First-principles data

[r²SCAN] tetragonal ZrO2:Te (P42/nmc, Te at 6.25% of cations), relaxed lattice parameters and positions (zero stress), one Zr30Te2O64 SQS, no configurational averaging (remark: the same calculation in r2SCAN+rVV10 missed its lab check): energy difference from the polar Pca2_1 phase, E − E(Pca2_1) = 48.5 meV per formula unit
[r2SCAN+rVV10] rock-salt Al0.67Sc0.33N doped with 4.17 at.% B (cation basis), relaxed lattice parameters and positions (zero stress), one Al30Sc16B2N48 SQS, no configurational averaging (remark: not checked against measurements): lattice constant a = 4.221 Å
[r2SCAN+rVV10] Si30C10O55H30 model of organosilicate glass (SiCOH) with a methyl-to-silicon ratio of 1:3, reaction Si-O + HF → Si-F + H-O of one molecule with one Si-O bond, initial state with the molecule next to one representative site: d(Si–O) = 1.6 Å, ∠Si–O–Si = 164°, attacked Si neighbors 4 O, leaving O neighbors 2 Si (remark: the glass is a bond-switching model): distance between the attacked Si and the leaving O = 1.60 Å, internuclear distance r between the attacked silicon and the fluorine of the attacking molecule = 3.93 Å, F(molecule)–H(transferred) distance = 0.95 Å, d(O_leaving–H_transferred) = 3.65 Å
[r²SCAN] P substituting for Sc at the coincidence interface of Al3Sc(111) with O-terminated α-quartz SiO2(0001), one solute atom per 0.87 nm², matched at 3:4 surface cells, rotated by 30°, SiO2 strained by 1.7% and 1.7% (remark: not checked against measurements; an idealized interface, with no sites tried inside the SiO2; the partner has distorted; a lower structure may exist; the conductor would break within itself first; the fracture surfaces are metastable; the bare oxygen-rich face may have a lower form): free surface segregation energy, bulk Al3Sc substitutional site → Al3Sc fracture surface (negative when surface-bound) = -3.55 eV